Simulation summary

According to r2SCAN, a Ga atom (bonded to 4 O; 1.84 Å from the defect) at an O vacancy with one H 5.5 Å away (charge +1; as H on metal; the missing O was bonded to 1 In and 2 Ga; the metals nearest to the vacant site are Ga at 1.8 Å, Ga at 2.1 Å, In at 2.3 Å, Ga at 2.8 Å and Ga at 3.3 Å) in amorphous In-Ga-Zn oxide (In:Ga:Zn = 2:3:1) (remark: not checked against measurements; a learned potential made the glass; without the cell's charged background, about 0.2 eV higher per unit of positive charge; with the core hole its sign may differ) has an initial-state Ga 1s binding-energy shift (relative to its element's mean in the defect-free film) of 0.12 eV and an initial-state Ga 1s binding-energy shift (relative to the same atom without the defect) of 0.34 eV.